{"compound": "NbPd2", "space_group": "I4/mmm", "method": "PBEsol", "DOS within ~0.2 eV of EF [states/eV per atom]": 0.717, "⟨vF⟩ [10⁵ m/s]": 3.253}
{"compound": "Nb3CN2", "space_group": "Immm", "method": "PBEsol", "DOS within ~0.4 eV of EF [states/eV per atom]": 0.426}
{"compound": "NiPt2Fe", "system": "slab model of the (100) surface, ~9 Å thick, outermost Fe replaced by Ru", "method": "HLE17", "DOS within ~0.2 eV of EF [states/eV per atom]": 0.902, "spin polarization near the Fermi level [%]": -62.30, "highest spin magnetic moment among all atomic sites [Bohr magnetons]": 3.284}
{"compound": "monoclinic NiHf3Si3", "space_group": "C2/m, No. 12", "method": "HSEsol", "DOS within ~0.4 eV of EF [states/eV per atom]": 0.319}
{"compound": "tetragonal Au5SrBa4(1 1 0)", "space_group": "P4/mmm, No. 123", "system": "thickness t = 11.0 Å", "method": "r²SCAN", "surface energy σ [J/m2]": 0.52}
{"compound": "rhombohedral TaFeNi2O6", "space_group": "R3, No. 146", "system": "P substituting for O (P(O)) (site 1 of 2), site fraction 1/24", "method": "r²SCAN", "calculated widest band gap in the vicinity of the Fermi level [eV]": 0.515, "calculated gap between the highest occupied and lowest unoccupied levels [eV]": 0.514}
{"compound": "orthorhombic RuV12Ge3", "space_group": "Pmmm, No. 47", "system": "neutral antisite vanadium on the Ge sublattice (site 1 of 2), relative to the pure elements, supercell of 32 atoms", "method": "SevenNet-0 (machine-learned potential)", "ΔEf [eV]": 1.44}
{"compound": "hexagonal SnMo2WS8", "space_group": "P-6m2, No. 187", "system": "N substituting for S (N(S)) (site 1 of 4), site fraction 1/24", "method": "MACE-MPA-0 (machine-learned potential)", "remark": "doubtful: it includes the strain energy of another functional's geometry", "substitution energy E_sub [eV]": 2.45}
{"compound": "cubic Co3Ni", "space_group": "Pm-3m, No. 221", "method": "PBEsol+DMFT", "maximum long-time d-shell magnetic moment in the paramagnetic phase [Bohr magnetons]": 0.934, "largest instantaneous d-shell magnetic moment [Bohr magnetons]": 1.657, "quasiparticle mass enhancement 1/Z": 2.557}
{"compound": "tetragonal La5CaS8", "space_group": "I-4, No. 82", "system": "Zr substituting for La (Zr(La)) (site 1 of 2), site fraction 1/10", "method": "vdW-DF-cx", "DOS within ~0.4 eV of EF [states/eV per atom]": 0.319}
{"compound": "MgAl2O4", "space_group": "Cmcm", "system": "W substituting for Mg, 1 in 6", "method": "r²SCAN", "net spin magnetic moment per cell [Bohr magnetons]": 2, "highest spin magnetic moment among all atomic sites [Bohr magnetons]": 1.104}
{"compound": "HfSn2S6", "space_group": "C2/m", "method": "rev-vdW-DF2", "optical absorption threshold at 10 per micron [eV]": 1.900, "reflectance R at λ = 589 nm [%]": 34.34, "refractive index at a wavelength of 589 nm": 3.676, "extinction coefficient κ (λ = 589 nm)": 0.728, "refractive index at a wavelength of 193 nm": 2.061, "extinction coefficient κ (λ = 193 nm)": 2.601}
{"compound": "Zr3PdPt3As4", "space_group": "Cm", "method": "HSE06", "calculated VBM–CBM gap [eV]": 1.24}
{"compound": "In2Hf", "system": "slab model of the (010) surface, ~14 Å thick, outermost In replaced by Cd", "method": "SCAN+rVV10", "E_vac − EF [eV]": 4.33}
{"compound": "Au4InSn2", "space_group": "Pbam", "system": "Ag substituting for Au (next to 2 Au, 2 In and 3 Sn), 1 in 16", "method": "HSEsol", "remark": "doubtful", "DOS within ~0.4 eV of EF [states/eV per atom]": 0.279}
{"compound": "monoclinic TaVO4(0 0 1)", "space_group": "P21/c, No. 14", "system": "thickness t = 5.0 Å", "method": "HSE06", "mean NN distance [Å]": 1.875, "distance between the top and bottom atomic planes of the slab [Å]": 4.132, "minimum nearest-neighbour distance [Å]": 1.836}
{"compound": "layered MoLiO2", "space_group": "R-3m, No. 166", "method": "SOGGA", "DOS within ~0.2 eV of EF [states/eV per atom]": 0.243, "⟨vF⟩ [10⁵ m/s]": 6.530}
{"compound": "orthorhombic GaRhYCa(0 1 0)", "space_group": "Amm2, No. 38", "system": "thickness t = 6.0 Å", "method": "HSE06", "remark": "doubtful: it includes the strain energy of another functional's geometry", "surface energy σ [J/m2]": 0.97}
{"compound": "tetragonal AgCrTi2", "space_group": "P4/mmm, No. 123", "system": "Fe substituting for Cr (Fe(Cr)), Fe doping level: 12.5%", "method": "LDA", "DOS within ~0.4 eV of EF [states/eV per atom]": 0.983}
{"compound": "rhombohedral VTiTa3C5", "space_group": "R3m, No. 160", "system": "neutral antisite vanadium on the Ti sublattice, 40-site supercell", "method": "HISS", "DOS within ~0.4 eV of EF [states/eV per atom]": 0.253}
{"compound": "rhombohedral Al7P3As4", "space_group": "R3m, No. 160", "system": "neutral antisite As on the Al sublattice (As(Al)) (site 1 of 7), relative to the pure elements, supercell of 42 atoms", "method": "r²SCAN", "ΔEf [eV]": 2.91}
{"compound": "hexagonal Al3CoSc2(10-10)", "space_group": "P63/mmc, No. 194", "system": "thickness t = 13.6 Å", "method": "r²SCAN", "DOS within ~0.2 eV of EF [states/eV per atom]": 0.639}
{"compound": "tetragonal NbTa2Hf2C5(0 0 1)", "space_group": "I4/mmm, No. 139", "system": "thickness t = 11.2 Å", "method": "HSE06", "calculated VBM–CBM gap [eV]": 0.00}
{"compound": "monoclinic RuLa2LiO6", "space_group": "C2/m, No. 12", "system": "Re substituting for Ru (Re(Ru)), site fraction 1/4", "method": "r²SCAN", "remark": "not the ground state; doubtful", "substitution energy E_sub [eV]": -1.78}
{"compound": "monoclinic Sn2Ge2S3Se5", "space_group": "Pm, No. 6", "method": "LDA", "remark": "doubtful: the gap is so narrow that the bands may be inverted", "hole effective mass mh* harmonically averaged over directions [m₀]": 0.432}
{"compound": "monoclinic Al2InAs2Sb", "space_group": "Cm, No. 8", "method": "TASK", "calculated VBM–CBM gap [eV]": 1.92}
{"compound": "monoclinic NbTi3Ge5Si3", "space_group": "P2, No. 3", "system": "neutral Si vacancy (V(Si)) (next to 5 Ge, 1 Nb, 4 Si and 4 Ti), relative to the pure elements, supercell of 36 atoms", "method": "r²SCAN", "ΔEf [eV]": 1.85}
{"compound": "trigonal V2Nb2CN3(11-20)", "space_group": "P3m1, No. 156", "system": "thickness t = 7.2 Å", "method": "r²SCAN", "remark": "doubtful", "E_vac − EF [eV]": 3.88}
{"compound": "trigonal SnGeSi6", "space_group": "P3m1, No. 156", "system": "Ga substituting for Ge (Ga(Ge)), site fraction 1/4", "method": "PBEsol", "substitution energy E_sub [eV]": 0.21}
{"compound": "Cd2SeTe", "space_group": "Pmm2", "system": "neutral Cd vacancy (site 3 of 6), 24-atom cell, from the pure elements", "method": "MS0", "remark": "doubtful: it includes the strain energy of another functional's geometry", "ΔEf [eV]": 2.40}
{"compound": "Cu8GaAl2", "space_group": "P-1", "system": "Ni substituting for Cu (site 3 of 4), 1 in 24", "method": "r²SCAN", "a [Å]": 3.679, "unit-cell edge length b [Å]": 5.865, "c-axis length [Å]": 6.743, "average of the 12 shortest interatomic distances from the doping site [Å]": 2.569, "relative change in mean atomic volume [%]": -0.437}
{"compound": "TiHf2Se4Te2", "system": "neutral Te vacancy (V(Te)) (next to 1 Hf and 2 Ti) in a sheet, 27-site supercell", "method": "PBEsol", "DOS within ~0.4 eV of EF [states/eV per atom]": 0.423}